DFT results

| crystal | space group | functional | N(E) within ~0.4 eV of EF [states/eV per atom] |
|---|---|---|---|
| PbSi2CGe2 | P3m1 | TPSS | 0.216 |